First-principles data

1. gallium monoxide in Immm, No. 71: r2SCAN shear modulus (VRH average) 52.37 GPa, VRH-averaged elastic modulus E 135.5 GPa, VRH Poisson's ratio 0.294, polycrystalline P-wave velocity 5.827 km s⁻¹, shear sound speed (polycrystalline) 3.147 km s⁻¹, Debye temperature ΘD from the average sound velocity 439.6 K